Calculated properties

Task: estimate the BEEF-vdW, on RPBE's structures result for orthorhombic TaHfB$_{2}$(001) in Amm2.
Answer: E$_{ads}$(H) from BEEF-vdW -0.98 eV

Task: estimate the BEEF-vdW, on RPBE's structures result for tetragonal AlFe$_{4}$Si$_{3}$(100) in P4/mmm.
Answer: E$_{ads}$(H) from BEEF-vdW -0.54 eV, E$_{ads}$(S) from BEEF-vdW -2.16 eV and BEEF-vdW adsorption energy difference (H minus S) 1.62 eV

Q: What does BEEF-vdW, on RPBE's structures give for tetragonal Pt$_{8}$Te(112) in I4/mmm?
A: The E$_{ads}$(H) from BEEF-vdW is -0.36 eV, the E$_{ads}$(S) from BEEF-vdW is -1.37 eV and the BEEF-vdW adsorption energy difference (H minus S) is 1.00 eV.

Task: estimate the BEEF-vdW, on RPBE's structures result for rhombohedral Tl$_{2}$Rh$_{3}$S$_{2}$(0001) in R-3m.
Answer: E$_{ads}$(H) from BEEF-vdW -0.30 eV, E$_{ads}$(S) from BEEF-vdW -1.47 eV and BEEF-vdW adsorption energy difference (H minus S) 1.18 eV

Task: estimate the BEEF-vdW, on RPBE's structures result for the (201) surface of Th2Pd2Au in P4/mbm.
Answer: E$_{ads}$(H) from BEEF-vdW -0.48 eV, adsorption energy ΔE$_{ads}$ of CO calculated with the BEEF-vdW functional -1.47 eV and ΔΔE_ads(H − CO) from DFT with BEEF-vdW 0.99 eV

Q: What does BEEF-vdW, on RPBE's structures give for cubic AlFe$_{4}$Zr(111) in F-43m?
A: The E$_{ads}$(H) from BEEF-vdW is -0.65 eV, the E$_{ads}$(S) from BEEF-vdW is -2.49 eV and the BEEF-vdW adsorption energy difference (H minus S) is 1.84 eV.

Q: What does BEEF-vdW, on RPBE's structures give for rhombohedral WTi$_{3}$C$_{4}$(01-18) in R-3m?
A: The E$_{ads}$(H) from BEEF-vdW is -0.19 eV, the adsorption energy ΔE$_{ads}$ of OH calculated with the BEEF-vdW functional is -0.13 eV and the ΔΔE_ads(H − OH) from DFT with BEEF-vdW is -0.06 eV.

Q: What does BEEF-vdW, on RPBE's structures give for tetragonal Ir$_{4}$Sc$_{5}$Ge$_{10}$(110) in P4/mbm?
A: The E$_{ads}$(H) from BEEF-vdW is -0.48 eV, the adsorption energy ΔE$_{ads}$ of CO calculated with the BEEF-vdW functional is -1.40 eV and the ΔΔE_ads(H − CO) from DFT with BEEF-vdW is 0.92 eV.

Task: estimate the BEEF-vdW, on RPBE's structures result for the (110) surface of Ta3Ga2N in P4132.
Answer: E$_{ads}$(H) from BEEF-vdW -1.06 eV

Task: estimate the BEEF-vdW, on RPBE's structures result for T2-phase Ta$_{5}$GeB$_{2}$(001).
Answer: E$_{ads}$(H) from BEEF-vdW -1.10 eV

Q: What does BEEF-vdW, on RPBE's structures give for epsilon-SnCu$_{3}$(001) in Pmmn?
A: The E$_{ads}$(H) from BEEF-vdW is 0.00 eV.

Task: estimate the BEEF-vdW, on RPBE's structures result for cubic InPd$_{3}$Sc$_{4}$(110) in Im-3m (slab: large).
Answer: E$_{ads}$(H) from BEEF-vdW -0.63 eV, E$_{ads}$(O) from BEEF-vdW -2.75 eV and BEEF-vdW adsorption energy difference (H minus O) 2.12 eV

Task: estimate the BEEF-vdW, on RPBE's structures result for orthorhombic In$_{3}$Pd$_{12}$Ta(241) in Cmmm (slab: large).
Answer: E$_{ads}$(H) from BEEF-vdW -0.43 eV, E$_{ads}$(O) from BEEF-vdW -1.19 eV and BEEF-vdW adsorption energy difference (H minus O) 0.76 eV

Q: What does BEEF-vdW, on RPBE's structures give for tetragonal InPd$_{5}$Si(112) in P4/mmm (slab: large)?
A: The E$_{ads}$(H) from BEEF-vdW is -0.31 eV, the E$_{ads}$(S) from BEEF-vdW is -0.97 eV and the BEEF-vdW adsorption energy difference (H minus S) is 0.67 eV.

Task: estimate the BEEF-vdW, on RPBE's structures result for monoclinic Zr$_{4}$BN(001) in P2/m.
Answer: E$_{ads}$(H) from BEEF-vdW -1.31 eV, adsorption energy ΔE$_{ads}$ of OH calculated with the BEEF-vdW functional -2.87 eV and ΔΔE_ads(H − OH) from DFT with BEEF-vdW 1.56 eV

Q: What does BEEF-vdW, on RPBE's structures give for orthorhombic CuPd$_{5}$Mg$_{2}$(201) in Pbam (slab: large)?
A: The E$_{ads}$(H) from BEEF-vdW is -0.35 eV, the E$_{ads}$(S) from BEEF-vdW is -1.311 eV and the BEEF-vdW adsorption energy difference (H minus S) is 0.96 eV.

Task: estimate the BEEF-vdW, on RPBE's structures result for a (10-1)-oriented ErMoB3 surface in P2_1/m.
Answer: E$_{ads}$(H) from BEEF-vdW -1.10 eV, adsorption energy ΔE$_{ads}$ of CO calculated with the BEEF-vdW functional -2.07 eV and ΔΔE_ads(H − CO) from DFT with BEEF-vdW 0.97 eV

Q: What does BEEF-vdW, on RPBE's structures give for tetragonal InAu$_{2}$Th$_{2}$(201) in P4/mbm?
A: The E$_{ads}$(H) from BEEF-vdW is -0.59 eV, the adsorption energy ΔE$_{ads}$ of CO calculated with the BEEF-vdW functional is -1.89 eV and the ΔΔE_ads(H − CO) from DFT with BEEF-vdW is 1.30 eV.

Q: What does BEEF-vdW, on RPBE's structures give for the (001) surface of Fe4GaAl3 in Pmmm?
A: The E$_{ads}$(H) from BEEF-vdW is 0.10 eV, the E$_{ads}$(N) from BEEF-vdW is -0.83 eV and the BEEF-vdW adsorption energy difference (H minus N) is 0.93 eV.

Q: What does BEEF-vdW, on RPBE's structures give for the (2-1-11) surface of Ti6N in P-31m?
A: The E$_{ads}$(H) from BEEF-vdW is -1.13 eV.

Q: What does BEEF-vdW, on RPBE's structures give for cubic Cr$_{3}$Nb$_{3}$C(111) in Fd-3m?
A: The E$_{ads}$(H) from BEEF-vdW is -1.02 eV, the E$_{ads}$(N) from BEEF-vdW is -2.48 eV and the BEEF-vdW adsorption energy difference (H minus N) is 1.45 eV.

Q: What does BEEF-vdW, on RPBE's structures give for tetragonal Ir$_{4}$Sc$_{5}$Si$_{10}$(110) in P4/mbm?
A: The E$_{ads}$(H) from BEEF-vdW is -0.47 eV, the adsorption energy ΔE$_{ads}$ of CO calculated with the BEEF-vdW functional is -1.46 eV and the ΔΔE_ads(H − CO) from DFT with BEEF-vdW is 1.00 eV.

Q: What does BEEF-vdW, on RPBE's structures give for the (110) surface of Tm5Ir4Ge10 in P4/mbm?
A: The E$_{ads}$(H) from BEEF-vdW is -0.58 eV, the adsorption energy ΔE$_{ads}$ of CO calculated with the BEEF-vdW functional is -1.61 eV and the ΔΔE_ads(H − CO) from DFT with BEEF-vdW is 1.03 eV.

Q: What does BEEF-vdW, on RPBE's structures give for tetragonal ZrTe$_{4}$(110) in P4/mcc (remark: relaxed again to a volume 8% larger than its try's)?
A: The E$_{ads}$(H) from BEEF-vdW is 0.76 eV, the E$_{ads}$(S) from BEEF-vdW is 0.59 eV and the BEEF-vdW adsorption energy difference (H minus S) is 0.16 eV.

Q: What does BEEF-vdW, on RPBE's structures give for tetragonal Al$_{3}$Fe$_{2}$(001) in I4/mmm?
A: The E$_{ads}$(H) from BEEF-vdW is -0.07 eV, the E$_{ads}$(N) from BEEF-vdW is -0.43 eV and the BEEF-vdW adsorption energy difference (H minus N) is 0.37 eV.

Q: What does BEEF-vdW, on RPBE's structures give for monoclinic PdNiCa$_{3}$(100) in P2$_{1}$/m?
A: The E$_{ads}$(H) from BEEF-vdW is -0.60 eV, the adsorption energy ΔE$_{ads}$ of CO calculated with the BEEF-vdW functional is -1.59 eV and the ΔΔE_ads(H − CO) from DFT with BEEF-vdW is 0.99 eV.

Task: estimate the BEEF-vdW, on RPBE's structures result for the (001) surface of ZrNbTc in I4mm.
Answer: E$_{ads}$(H) from BEEF-vdW -0.78 eV

Q: What does BEEF-vdW, on RPBE's structures give for tetragonal TaHf$_{2}$Si$_{2}$(211) in P4/mbm?
A: The E$_{ads}$(H) from BEEF-vdW is -1.20 eV.

Q: What does BEEF-vdW, on RPBE's structures give for the (331) surface of Pd3S4 in Fd-3m?
A: The E$_{ads}$(H) from BEEF-vdW is -0.05 eV, the adsorption energy ΔE$_{ads}$ of CO calculated with the BEEF-vdW functional is -0.91 eV and the ΔΔE_ads(H − CO) from DFT with BEEF-vdW is 0.86 eV.

Q: What does BEEF-vdW, on RPBE's structures give for the (110) surface of Ta3Ga2 in P4132 (slab: large)?
A: The E$_{ads}$(H) from BEEF-vdW is -0.80 eV.

Q: What does BEEF-vdW, on RPBE's structures give for cubic AlFeCo$_{2}$(110) in Fm-3m (slab: large)?
A: The E$_{ads}$(H) from BEEF-vdW is -0.59 eV, the E$_{ads}$(S) from BEEF-vdW is -2.44 eV and the BEEF-vdW adsorption energy difference (H minus S) is 1.85 eV.

Task: estimate the BEEF-vdW, on RPBE's structures result for orthorhombic AlHf$_{2}$Si(111) in Amm2.
Answer: E$_{ads}$(H) from BEEF-vdW -0.68 eV